orthorhombic Ga1 Li1 Zn3 [No. 63]; DFT-r2SCAN; net spin moment 0.00 μB per atom
tetragonal Cu1 Mg1 Zr2 [No. 123]; DFT-r2SCAN; crystallographic density D_x 5.60 g/cm3; E_compound − E_competing phases 100 meV/atom; cohesive energy (E_coh) 4.24 eV atom⁻¹; DOS at E_F 0.48 per eV per atom
LaY3O6 [Ia-3], interstitial Cl; the study of a defect (r2SCAN, against HSE06's band edges); E_f(defect) at E_F = (E_V + E_C)/2 for the most favorable chemical potentials 3.08 eV; ΔE_f of the interstitial (E_F at mid-gap, μ of the pure element) 1.20 eV
monoclinic B1 Fe2 Si2 Y2 [No. 12]; DFT-r2SCAN; net spin moment 0.00 μB per atom
monoclinic Cd1 Cu2 S1 Se3 Sn1 [No. 8]; HSE06 with spin-orbit coupling; calculated band gap E_g 0.68 eV
PbSi15F64 [P-43m]; rev-vdW-DF2; net spin moment 0.00 μB per atom
orthorhombic Ge2 Hf5 Sb2 [No. 64]; DFT-r2SCAN; crystallographic density D_x 11.46 g/cm3; E_compound − E_competing phases 11 meV/atom; cohesive energy (E_coh) 5.65 eV atom⁻¹; DOS at E_F 0.37 per eV per atom
CoGa3 [P42/mnm], (101) surface, no spin; DFT-r2SCAN; surface formation energy 1.20 J/m^2
cubic Nb3 Pd1(211) surface [No. 223]; DFT-r2SCAN; surface formation energy 2.39 J/m^2
La2Pd4GaGe3 [P-4m2]; DFT-r2SCAN; net spin moment 0.00 μB per atom
orthorhombic B6 Hf5 [No. 65]; DFT-r2SCAN; formation energy from the elements -0.86 eV atom⁻¹
triclinic Fe38 O39 [No. 2]; r2SCAN+U; crystallographic density D_x 5.77 g/cm3; E_compound − E_competing phases 26 meV/atom
orthorhombic Co2 Si3 Th3 [No. 63]; DFT-r2SCAN; net spin moment 0.00 μB per atom
orthorhombic Ba1 Cu1 Si1 Sr1 [No. 38]; DFT-r2SCAN; cell volume per atom 30.3 Å3/atom
Cs2CuAuBr6 [I4/mmm]; r2SCAN+rVV10; bulk modulus B 19 GPa
tetragonal Gd1 Hg1 Sn2 [No. 123]; DFT-r2SCAN; shear modulus 21 GPa; elastic modulus (E) 58 GPa